Relaxed structures from a DFT study of interstitial He at the perfect screw dislocation in Ge (Fd-3m)

They can include metastable forms and reference structures, such as a clean host or a free molecule. Learned potentials proposed many of the starting structures, and made any amorphous part.

The defect in the dipole's cell (Ge576He), relaxed in r2SCAN:
577
Lattice="21.2816 -19.7002 2.0054 20.7081 19.7002 -2.014 0 0 16.0607" pbc="T T T"
Ge 30.171 10.253 -1
Ge 27.836 9.482 -0.771
Ge 13.868 6.9 -0.659
Ge 13.872 9.357 -0.725
Ge 25.52 6.196 -0.56
Ge 16.188 10.204 -0.583
Ge 23.174 10.288 -0.564
Ge 25.485 13.594 -0.604
Ge 18.554 6.138 -0.487
Ge 20.868 6.983 -0.476
Ge 20.856 9.443 -0.521
Ge 16.186 12.665 -0.55
Ge 23.165 12.749 -0.513
Ge 18.501 13.507 -0.471
Ge 18.586 3.68 -0.341
Ge 18.475 15.966 -0.335
Ge 20.78 16.822 -0.312
Ge 20.715 19.277 -0.055
Ge 14.19 -0.475 0.049
Ge 16.448 0.378 -0.033
Ge 40.81 0.404 0.003
Ge 5.836 0.471 0.085
Ge 30.06 0.546 0.273
Ge 25.749 -3.666 0.409
Ge 14.115 -2.939 0.374
Ge 5.713 2.92 0.373
Ge 36.069 3.623 0.401
Ge 33.754 2.757 0.532
Ge 28.067 -2.82 0.552
Ge 8.046 3.669 0.629
Ge 11.825 -6.295 0.748
Ge 11.835 -3.875 0.669
Ge 8.045 6.148 0.732
Ge 30.461 -6.977 0.868
Ge 31.349 6.972 0.884
Ge 10.359 9.416 1.01
Ge 31.356 9.433 0.955
Ge 9.471 -6.985 1.086
Ge 10.36 6.949 1.09
Ge 32.78 -6.184 1.222
Ge 28.995 6.281 1.217
Ge 12.697 10.187 1.236
Ge 32.785 -3.711 1.316
Ge 28.976 3.86 1.283
Ge 26.675 10.293 1.288
Ge 26.673 12.761 1.349
Ge 7.062 -2.773 1.44
Ge 12.753 2.797 1.405
Ge 15.051 6.105 1.398
Ge 17.362 9.401 1.442
Ge 24.349 9.473 1.425
Ge 15.012 13.481 1.446
Ge 22.042 6.168 1.538
Ge 17.371 6.941 1.493
Ge 24.357 7.013 1.459
Ge 19.678 10.244 1.486
Ge 19.667 12.702 1.53
Ge 21.98 13.547 1.52
Ge 4.747 -3.639 1.564
Ge 35.108 -2.938 1.587
Ge 26.701 2.92 1.585
Ge 15.072 3.643 1.551
Ge 10.754 -0.567 1.674
Ge 19.761 2.857 1.702
Ge 22.067 3.708 1.678
Ge 21.947 16.004 1.665
Ge 34.98 -0.487 1.879
Ge 26.632 0.456 1.909
Ge 17.542 -0.454 2.036
Ge 24.375 -0.399 1.992
Ge 2.289 0.439 1.988
Ge 12.971 0.369 1.964
Ge 19.843 0.403 1.982
Ge 37.3 0.373 1.984
Ge 6.972 -0.339 2.116
Ge 20.038 -16.841 2.274
Ge 22.343 -15.985 2.297
Ge 22.236 -3.7 2.303
Ge 17.595 -2.911 2.278
Ge 24.541 -2.845 2.347
Ge 22.318 -13.527 2.433
Ge 19.954 -7.002 2.439
Ge 22.268 -6.158 2.449
Ge 15.287 -3.755 2.383
Ge 37.256 2.823 2.354
Ge 4.542 3.739 2.387
Ge 17.653 -12.766 2.477
Ge 24.633 -12.687 2.51
Ge 17.646 -10.304 2.529
Ge 24.631 -10.227 2.544
Ge 19.964 -9.462 2.484
Ge 15.3 -6.212 2.524
Ge 15.332 -13.608 2.571
Ge 26.952 -6.928 2.619
Ge 10.624 -2.892 2.615
Ge 12.983 -9.496 2.738
Ge 26.948 -9.385 2.685
Ge 12.987 -7.046 2.743
Ge 29.304 -3.666 2.689
Ge 32.538 3.638 2.672
Ge 29.29 -6.137 2.812
Ge 9.199 3.006 2.763
Ge 32.541 6.109 2.811
Ge 30.11 0.57 2.899
Ge 9.102 0.596 3.048
Ge 30.173 10.27 3.02
Ge 33.982 -7.061 3.234
Ge 8.297 -6.128 3.165
Ge 30.176 2.996 3.196
Ge 11.549 6.112 3.17
Ge 8.314 -3.653 3.284
Ge 31.626 -2.946 3.341
Ge 11.552 3.641 3.315
Ge 27.843 7.025 3.288
Ge 13.865 9.394 3.298
Ge 27.843 9.484 3.274
Ge 13.873 6.929 3.364
Ge 16.189 10.212 3.433
Ge 23.171 10.278 3.448
Ge 25.482 13.579 3.397
Ge 18.547 6.13 3.525
Ge 25.523 6.202 3.463
Ge 20.863 6.976 3.534
Ge 20.853 9.435 3.49
Ge 16.18 12.671 3.466
Ge 23.163 12.738 3.498
Ge 18.494 13.515 3.546
Ge 36.279 -3.761 3.59
Ge 3.542 -2.836 3.633
Ge 16.264 2.817 3.618
Ge 25.543 3.744 3.593
Ge 38.586 -2.913 3.695
Ge 23.238 2.893 3.708
Ge 18.576 3.67 3.669
Ge 18.468 15.976 3.685
Ge 20.773 16.826 3.709
Ge 38.532 -0.455 3.936
Ge 27.977 -0.345 3.855
Ge 3.377 -0.392 3.986
Ge 21.006 -0.421 4.021
Ge 16.31 0.37 3.988
Ge 23.289 0.439 3.99
Ge 33.958 0.377 4.014
Ge 40.834 0.401 3.99
Ge 20.692 19.28 3.989
Ge 13.991 -0.49 4.099
Ge 5.635 0.459 4.067
Ge 23.519 -16.808 4.276
Ge 18.861 -16.028 4.318
Ge 18.765 -3.732 4.303
Ge 21.071 -2.877 4.278
Ge 31.764 -0.644 4.257
Ge 18.789 -6.19 4.44
Ge 25.745 -3.644 4.42
Ge 14.113 -2.938 4.388
Ge 5.711 2.922 4.391
Ge 36.072 3.649 4.428
Ge 18.831 -13.567 4.462
Ge 25.805 -13.504 4.52
Ge 21.148 -12.721 4.452
Ge 21.139 -10.26 4.494
Ge 23.459 -9.418 4.536
Ge 16.475 -7.029 4.519
Ge 23.452 -6.956 4.483
Ge 28.061 -2.781 4.537
Ge 14.162 -12.787 4.628
Ge 16.478 -9.489 4.553
Ge 25.772 -6.112 4.579
Ge 11.779 -3.687 4.644
Ge 33.754 2.821 4.589
Ge 28.127 -12.69 4.695
Ge 14.162 -10.331 4.694
Ge 28.128 -10.233 4.709
Ge 11.78 -6.165 4.75
Ge 7.99 3.858 4.685
Ge 8 6.277 4.763
Ge 30.465 -6.992 4.892
Ge 31.354 6.958 4.888
Ge 30.457 -9.452 4.965
Ge 10.364 9.425 5.027
Ge 31.355 9.423 4.963
Ge 9.465 -6.964 5.112
Ge 10.355 6.964 5.099
Ge 32.823 -6.311 5.23
Ge 29.038 6.159 5.245
Ge 32.83 -3.894 5.31
Ge 12.694 10.204 5.283
Ge 26.658 10.317 5.302
Ge 7.073 -2.816 5.421
He 31.219 1.665 5.35
Ge 29.044 3.686 5.352
Ge 15.05 6.088 5.411
Ge 24.343 9.473 5.441
Ge 26.656 12.773 5.369
Ge 12.764 2.759 5.452
Ge 17.37 6.935 5.509
Ge 24.348 7.013 5.475
Ge 17.362 9.398 5.456
Ge 19.681 10.242 5.498
Ge 19.672 12.703 5.541
Ge 15.014 13.482 5.471
Ge 21.988 13.55 5.531
Ge 4.754 -3.661 5.565
Ge 35.106 -2.942 5.599
Ge 26.715 2.924 5.606
Ge 15.08 3.621 5.569
Ge 22.034 6.172 5.552
Ge 9.071 0.549 5.689
Ge 19.754 2.858 5.713
Ge 22.059 3.714 5.689
Ge 21.959 16.01 5.675
Ge 35.181 -0.477 5.922
Ge 26.842 0.473 5.887
Ge 17.537 -0.457 6.001
Ge 6.854 -0.388 5.98
Ge 24.52 -0.388 6
Ge 19.819 0.403 5.969
Ge 37.44 0.374 6.006
Ge 12.854 0.324 6.128
Ge 2.285 0.436 6.056
Ge 20.044 -16.845 6.284
Ge 22.35 -15.995 6.307
Ge 22.249 -3.688 6.322
Ge 17.588 -2.911 6.283
Ge 22.325 -13.535 6.447
Ge 15.283 -3.76 6.401
Ge 24.562 -2.835 6.372
Ge 37.277 2.819 6.361
Ge 4.539 3.739 6.4
Ge 17.658 -12.753 6.496
Ge 24.639 -12.693 6.525
Ge 17.651 -10.293 6.546
Ge 19.969 -9.453 6.502
Ge 19.961 -6.993 6.458
Ge 15.3 -6.217 6.53
Ge 22.277 -6.148 6.466
Ge 15.339 -13.59 6.599
Ge 24.63 -10.235 6.558
Ge 26.947 -6.956 6.627
Ge 9.201 2.873 6.63
Ge 12.978 -9.493 6.721
Ge 26.956 -9.421 6.693
Ge 12.978 -7.034 6.706
Ge 29.263 -3.672 6.677
Ge 32.522 3.695 6.746
Ge 29.27 -6.141 6.821
Ge 10.626 -3.021 6.778
Ge 32.528 6.154 6.846
Ge 31.714 -0.656 6.937
Ge 30.171 10.256 7.03
Ge 10.725 -0.612 7.062
Ge 8.277 -6.124 7.191
Ge 31.615 -3.054 7.238
Ge 11.529 6.106 7.177
Ge 33.977 -7.04 7.303
Ge 8.275 -3.655 7.333
Ge 11.511 3.633 7.298
Ge 27.833 7.034 7.255
Ge 13.873 9.357 7.307
Ge 27.836 9.484 7.26
Ge 30.193 2.935 7.419
Ge 13.868 6.899 7.371
Ge 16.189 10.204 7.448
Ge 25.486 13.592 7.425
Ge 18.554 6.138 7.543
Ge 25.521 6.196 7.471
Ge 20.857 9.443 7.509
Ge 23.174 10.287 7.465
Ge 16.187 12.665 7.481
Ge 23.165 12.749 7.517
Ge 36.276 -3.76 7.603
Ge 3.564 -2.84 7.638
Ge 16.282 2.824 7.644
Ge 25.534 3.739 7.609
Ge 20.868 6.983 7.553
Ge 18.501 13.507 7.559
Ge 38.58 -2.911 7.721
Ge 23.228 2.893 7.714
Ge 18.587 3.68 7.688
Ge 18.475 15.966 7.695
Ge 20.78 16.822 7.718
Ge 33.836 0.314 7.87
Ge 38.528 -0.457 8.003
Ge 3.517 -0.392 8.008
Ge 20.984 -0.421 8.008
Ge 27.863 -0.377 8.025
Ge 16.448 0.379 7.997
Ge 23.285 0.436 7.953
Ge 40.81 0.404 8.034
Ge 20.715 19.278 7.975
Ge 14.19 -0.475 8.079
Ge 5.836 0.471 8.115
Ge 23.513 -16.806 8.303
Ge 18.872 -16.022 8.329
Ge 18.758 -3.725 8.314
Ge 21.064 -2.875 8.289
Ge 30.081 0.57 8.303
Ge 25.754 -3.66 8.44
Ge 14.115 -2.938 8.404
Ge 5.713 2.92 8.404
Ge 36.073 3.621 8.432
Ge 18.839 -13.564 8.474
Ge 25.808 -13.503 8.545
Ge 21.153 -12.72 8.462
Ge 21.143 -10.261 8.507
Ge 23.46 -9.419 8.55
Ge 16.468 -7.025 8.535
Ge 23.452 -6.96 8.499
Ge 18.783 -6.184 8.454
Ge 14.156 -12.76 8.649
Ge 16.476 -9.483 8.57
Ge 25.773 -6.123 8.592
Ge 28.072 -2.81 8.585
Ge 33.758 2.753 8.565
Ge 14.15 -10.295 8.709
Ge 11.836 -3.875 8.699
Ge 8.046 3.669 8.659
Ge 28.122 -12.667 8.762
Ge 28.125 -10.214 8.755
Ge 11.825 -6.294 8.779
Ge 8.045 6.148 8.762
Ge 30.461 -6.976 8.901
Ge 31.346 6.987 8.924
Ge 30.462 -9.443 8.981
Ge 10.36 9.416 9.04
Ge 31.355 9.445 8.99
Ge 9.471 -6.984 9.116
Ge 10.36 6.949 9.121
Ge 32.778 -6.18 9.262
Ge 28.992 6.293 9.255
Ge 12.697 10.187 9.268
Ge 26.675 10.293 9.319
Ge 32.777 -3.703 9.367
Ge 12.753 2.797 9.435
Ge 28.969 3.876 9.355
Ge 15.052 6.103 9.428
Ge 26.673 12.761 9.38
Ge 7.062 -2.774 9.47
Ge 17.371 6.941 9.523
Ge 24.356 7.014 9.489
Ge 17.362 9.401 9.472
Ge 24.349 9.474 9.455
Ge 19.679 10.243 9.516
Ge 15.012 13.482 9.476
Ge 4.747 -3.64 9.594
Ge 35.106 -2.939 9.617
Ge 26.697 2.923 9.624
Ge 15.072 3.642 9.58
Ge 22.041 6.169 9.569
Ge 19.668 12.702 9.56
Ge 21.981 13.547 9.55
Ge 10.754 -0.567 9.704
Ge 19.761 2.857 9.732
Ge 22.066 3.709 9.708
Ge 21.948 16.004 9.694
Ge 34.981 -0.488 9.903
Ge 26.635 0.457 9.939
Ge 24.377 -0.397 10.022
Ge 2.289 0.439 10.019
Ge 12.971 0.369 9.994
Ge 19.843 0.403 10.011
Ge 37.3 0.374 10.014
Ge 17.542 -0.454 10.066
Ge 6.972 -0.34 10.146
Ge 20.038 -16.841 10.305
Ge 22.344 -15.985 10.327
Ge 22.236 -3.699 10.333
Ge 17.596 -2.91 10.308
Ge 15.288 -3.754 10.414
Ge 24.542 -2.844 10.377
Ge 37.256 2.823 10.388
Ge 4.542 3.74 10.418
Ge 22.319 -13.526 10.464
Ge 17.655 -12.766 10.508
Ge 24.634 -12.686 10.54
Ge 19.965 -9.461 10.515
Ge 19.955 -7.001 10.469
Ge 22.269 -6.157 10.479
Ge 15.334 -13.608 10.602
Ge 17.647 -10.304 10.56
Ge 24.633 -10.225 10.574
Ge 26.955 -6.923 10.649
Ge 15.301 -6.211 10.554
Ge 10.624 -2.892 10.645
Ge 26.95 -9.381 10.715
Ge 29.311 -3.654 10.721
Ge 32.543 3.641 10.699
Ge 12.985 -9.492 10.769
Ge 12.988 -7.043 10.774
Ge 29.293 -6.128 10.843
Ge 9.2 3.006 10.793
Ge 32.543 6.112 10.841
Ge 30.1 0.593 10.95
Ge 9.102 0.596 11.078
Ge 30.171 10.274 11.055
Ge 8.297 -6.127 11.196
Ge 11.549 6.111 11.2
Ge 33.982 -7.061 11.267
Ge 8.314 -3.653 11.314
Ge 30.194 3.001 11.254
Ge 11.552 3.641 11.345
Ge 27.84 7.03 11.325
Ge 13.866 9.392 11.328
Ge 27.841 9.488 11.309
Ge 31.621 -2.895 11.39
Ge 13.874 6.927 11.394
Ge 25.481 13.579 11.428
Ge 25.52 6.204 11.495
Ge 20.853 9.436 11.521
Ge 16.19 10.213 11.463
Ge 23.171 10.279 11.478
Ge 16.18 12.672 11.496
Ge 23.163 12.739 11.529
Ge 36.28 -3.759 11.621
Ge 16.263 2.816 11.648
Ge 25.534 3.746 11.625
Ge 18.546 6.13 11.555
Ge 20.862 6.976 11.564
Ge 18.495 13.515 11.576
Ge 38.587 -2.913 11.725
Ge 3.543 -2.837 11.663
Ge 23.232 2.894 11.74
Ge 18.575 3.67 11.699
Ge 18.469 15.975 11.715
Ge 20.774 16.826 11.739
Ge 27.971 -0.343 11.89
Ge 38.532 -0.455 11.966
Ge 3.377 -0.393 12.016
Ge 16.31 0.37 12.018
Ge 23.287 0.439 12.018
Ge 33.965 0.371 12.042
Ge 40.833 0.401 12.02
Ge 20.692 19.28 12.019
Ge 13.991 -0.49 12.129
Ge 21.004 -0.422 12.051
Ge 5.635 0.459 12.097
Ge 23.52 -16.808 12.307
Ge 18.861 -16.028 12.35
Ge 18.764 -3.732 12.333
Ge 21.07 -2.877 12.308
Ge 31.751 -0.57 12.329
Ge 14.113 -2.938 12.418
Ge 5.711 2.922 12.421
Ge 18.832 -13.567 12.493
Ge 21.148 -12.721 12.482
Ge 21.14 -10.26 12.525
Ge 16.475 -7.029 12.549
Ge 23.452 -6.955 12.513
Ge 18.789 -6.19 12.47
Ge 25.743 -3.642 12.451
Ge 36.065 3.644 12.461
Ge 25.806 -13.503 12.55
Ge 16.478 -9.489 12.584
Ge 23.459 -9.418 12.566
Ge 25.773 -6.11 12.61
Ge 28.059 -2.778 12.567
Ge 33.746 2.799 12.609
Ge 14.164 -12.787 12.658
Ge 28.127 -12.689 12.725
Ge 14.163 -10.331 12.725
Ge 28.128 -10.231 12.739
Ge 11.779 -3.686 12.675
Ge 7.99 3.858 12.715
Ge 11.78 -6.165 12.781
Ge 8 6.277 12.793
Ge 30.466 -6.989 12.921
Ge 31.354 6.953 12.918
Ge 30.458 -9.45 12.994
Ge 31.354 9.42 12.995
Ge 9.464 -6.961 13.145
Ge 10.355 6.964 13.129
Ge 10.364 9.425 13.056
Ge 32.821 -6.301 13.257
Ge 32.83 -3.881 13.334
Ge 29.039 6.152 13.277
Ge 12.695 10.203 13.31
Ge 26.655 10.32 13.335
Ge 29.04 3.672 13.381
Ge 15.051 6.088 13.441
Ge 26.655 12.775 13.401
Ge 7.073 -2.816 13.452
Ge 12.764 2.759 13.482
Ge 17.37 6.935 13.539
Ge 24.346 7.014 13.506
Ge 17.362 9.398 13.486
Ge 24.341 9.474 13.472
Ge 19.681 10.241 13.529
Ge 15.014 13.483 13.501
Ge 4.754 -3.66 13.595
Ge 35.108 -2.941 13.63
Ge 26.708 2.92 13.635
Ge 15.081 3.621 13.6
Ge 22.032 6.172 13.583
Ge 19.672 12.702 13.571
Ge 21.988 13.55 13.562
Ge 9.071 0.55 13.719
Ge 19.751 2.858 13.743
Ge 22.055 3.714 13.72
Ge 21.959 16.01 13.705
Ge 26.83 0.471 13.917
Ge 17.536 -0.458 14.031
Ge 35.183 -0.477 13.955
Ge 6.855 -0.388 14.01
Ge 24.511 -0.39 14.03
Ge 19.818 0.402 13.999
Ge 37.441 0.375 14.038
Ge 2.285 0.436 14.087
Ge 12.854 0.324 14.158
Ge 20.045 -16.845 14.316
Ge 22.351 -15.995 14.338
Ge 17.587 -2.912 14.314
Ge 15.282 -3.761 14.432
Ge 22.246 -3.69 14.352
Ge 24.558 -2.837 14.402
Ge 37.275 2.819 14.392
Ge 4.539 3.739 14.43
Ge 22.325 -13.535 14.477
Ge 17.656 -12.756 14.527
Ge 19.967 -9.454 14.533
Ge 19.959 -6.995 14.489
Ge 22.276 -6.15 14.497
Ge 15.337 -13.595 14.629
Ge 24.64 -12.692 14.555
Ge 17.649 -10.296 14.577
Ge 24.631 -10.234 14.588
Ge 15.3 -6.219 14.561
Ge 26.957 -9.419 14.723
Ge 12.977 -7.036 14.737
Ge 26.949 -6.953 14.657
Ge 29.269 -3.665 14.704
Ge 9.201 2.873 14.66
Ge 32.506 3.639 14.747
Ge 12.977 -9.496 14.752
Ge 10.626 -3.02 14.809
Ge 29.273 -6.136 14.85
Ge 32.521 6.114 14.865
Ge 31.718 -0.618 14.969
Ge 10.725 -0.611 15.093
Ge 8.276 -6.122 15.223
Ge 11.529 6.106 15.208
Ge 33.978 -7.041 15.327
Ge 31.621 -3.029 15.255
Ge 11.511 3.633 15.328
Ge 27.833 7.031 15.284
Ge 8.274 -3.654 15.364
Ge 30.194 2.876 15.406
Ge 36.278 -3.759 15.633
Ge 25.53 3.738 15.638
Ge 3.564 -2.84 15.668
Ge 16.282 2.824 15.675
Ge 23.224 2.892 15.743
Ge 38.582 -2.911 15.751
Ge 33.845 0.323 15.907
Ge 38.529 -0.458 16.034
Ge 3.517 -0.392 16.038
Ge 20.981 -0.422 16.039
Ge 23.281 0.435 15.984
Ge 27.844 -0.391 16.052
Ge 23.513 -16.806 16.333
Ge 18.756 -3.727 16.344
Ge 21.062 -2.876 16.32
Ge 18.87 -16.022 16.359
Ge 18.838 -13.565 16.505
Ge 21.152 -12.721 16.493
Ge 21.142 -10.263 16.538
Ge 23.45 -6.962 16.529
Ge 18.78 -6.187 16.484
Ge 25.808 -13.503 16.575
Ge 16.471 -9.49 16.6
Ge 23.459 -9.422 16.58
Ge 16.465 -7.03 16.566
Ge 25.77 -6.128 16.622
Ge 14.146 -12.775 16.678
Ge 14.144 -10.306 16.739
Ge 28.122 -12.668 16.792
Ge 28.125 -10.215 16.785
Ge 30.462 -9.443 17.011
